DFT results

With G0W0@r2SCAN, we obtain for Bi₂O₅B in No. 36 a G0W0/r2SCAN relative band narrowing at E_F of -3 %, a G0W0 occupied bandwidth (r2SCAN starting point) of 7.32 eV and a G_0W_0(r²SCAN) QP spectral weight Z at the Fermi energy of 0.576. With G0W0@r2SCAN, we obtain for InSb₂Te₄ in No. 166 a G0W0/r2SCAN relative band narrowing at E_F of -3 %, a G0W0 occupied bandwidth (r2SCAN starting point) of 6.18 eV and a G_0W_0(r²SCAN) QP spectral weight Z at the Fermi energy of 0.728. With G0W0@r2SCAN, we obtain for Bi₃BaK₂O₉ in No. 164 a G0W0/r2SCAN relative band narrowing at E_F of -11 %, a G0W0 occupied bandwidth (r2SCAN starting point) of 14.42 eV and a G_0W_0(r²SCAN) QP spectral weight Z at the Fermi energy of 0.656. With G0W0@r2SCAN, we obtain for NbO in No. 221 a G0W0/r2SCAN relative band narrowing at E_F of 2 %, a G0W0 occupied bandwidth (r2SCAN starting point) of 9.49 eV and a G_0W_0(r²SCAN) QP spectral weight Z at the Fermi energy of 0.688. With G0W0@r2SCAN, we obtain for Ge₂SbTe₄ in No. 12 a G0W0/r2SCAN relative band narrowing at E_F of -2 %, a G0W0 occupied bandwidth (r2SCAN starting point) of 5.40 eV and a G_0W_0(r²SCAN) QP spectral weight Z at the Fermi energy of 0.711. With G0W0@r2SCAN, we obtain for KHf4Se8 in R-3m a G0W0/r2SCAN relative band narrowing at E_F of -3 %, a G0W0 occupied bandwidth (r2SCAN starting point) of 0.31 eV and a G_0W_0(r²SCAN) QP spectral weight Z at the Fermi energy of 0.614. With G0W0@r2SCAN, we obtain for In₄SbS₈ in No. 216 a G0W0/r2SCAN relative band narrowing at E_F of -21 %, a G0W0 occupied bandwidth (r2SCAN starting point) of 5.06 eV and a G_0W_0(r²SCAN) QP spectral weight Z at the Fermi energy of 0.647. Calculations on TaPbSe₂ in No. 187 with G0W0@r2SCAN yield a G0W0/r2SCAN relative band narrowing at E_F of 1 %, a G0W0 occupied bandwidth (r2SCAN starting point) of 6.78 eV and a G_0W_0(r²SCAN) QP spectral weight Z at the Fermi energy of 0.702. With G0W0@r2SCAN, we obtain for SnInO₂ in No. 166 a G0W0/r2SCAN relative band narrowing at E_F of -4 %, a G0W0 occupied bandwidth (r2SCAN starting point) of 9.99 eV and a G_0W_0(r²SCAN) QP spectral weight Z at the Fermi energy of 0.721. With G0W0@r2SCAN, we obtain for Sn₂TlTe₃ in No. 164 a G0W0/r2SCAN relative band narrowing at E_F of 0.00 %, a G0W0 occupied bandwidth (r2SCAN starting point) of 7.83 eV and a G_0W_0(r²SCAN) QP spectral weight Z at the Fermi energy of 0.736. Calculations on Sn₂InTe₃ in No. 164 with G0W0@r2SCAN yield a G0W0/r2SCAN relative band narrowing at E_F of -2 %, a G0W0 occupied bandwidth (r2SCAN starting point) of 8.04 eV and a G_0W_0(r²SCAN) QP spectral weight Z at the Fermi energy of 0.752. With G0W0@r2SCAN, we obtain for HfSe in No. 187 a G0W0/r2SCAN relative band narrowing at E_F of -5 %, a G0W0 occupied bandwidth (r2SCAN starting point) of 9.21 eV and a G_0W_0(r²SCAN) QP spectral weight Z at the Fermi energy of 0.741. With G0W0@r2SCAN, we obtain for Nb₉ZrBa₄O₁₈ in No. 139 a G0W0/r2SCAN relative band narrowing at E_F of -3 %, a G0W0 occupied bandwidth (r2SCAN starting point) of 8.99 eV and a G_0W_0(r²SCAN) QP spectral weight Z at the Fermi energy of 0.655. Calculations on Ca5B3N6 in Im-3m with G0W0@r2SCAN yield a G0W0/r2SCAN relative band narrowing at E_F of -25 %, a G0W0 occupied bandwidth (r2SCAN starting point) of 1.45 eV and a G_0W_0(r²SCAN) QP spectral weight Z at the Fermi energy of 0.617. With G0W0@r2SCAN, we obtain for Bi₂Ba₂CsO₇ in No. 139 a G0W0/r2SCAN relative band narrowing at E_F of -11 %, a G0W0 occupied bandwidth (r2SCAN starting point) of 6.18 eV and a G_0W_0(r²SCAN) QP spectral weight Z at the Fermi energy of 0.619. With G0W0@r2SCAN, we obtain for GeSb₃Se₆ in No. 146 a G0W0/r2SCAN relative band narrowing at E_F of -9 %, a G0W0 occupied bandwidth (r2SCAN starting point) of 5.08 eV and a G_0W_0(r²SCAN) QP spectral weight Z at the Fermi energy of 0.657. With G0W0@r2SCAN, we obtain for Rb2HgAsI6 in Fm-3m a G0W0/r2SCAN relative band narrowing at E_F of -5 %, a G0W0 occupied bandwidth (r2SCAN starting point) of 6.10 eV and a G_0W_0(r²SCAN) QP spectral weight Z at the Fermi energy of 0.697. Calculations on Sn₃NaSe₄ in No. 139 with G0W0@r2SCAN yield a G0W0/r2SCAN relative band narrowing at E_F of -4 %, a G0W0 occupied bandwidth (r2SCAN starting point) of 8.36 eV and a G_0W_0(r²SCAN) QP spectral weight Z at the Fermi energy of 0.72. Calculations on Ta₃SnS₆ in No. 193 with G0W0@r2SCAN yield a G0W0/r2SCAN relative band narrowing at E_F of -5 %, a G0W0 occupied bandwidth (r2SCAN starting point) of 7.10 eV and a G_0W_0(r²SCAN) QP spectral weight Z at the Fermi energy of 0.668. With G0W0@r2SCAN, we obtain for Hf₄LiTe₈ in No. 12 a G0W0/r2SCAN relative band narrowing at E_F of -12 %, a G0W0 occupied bandwidth (r2SCAN starting point) of 5.97 eV and a G_0W_0(r²SCAN) QP spectral weight Z at the Fermi energy of 0.676.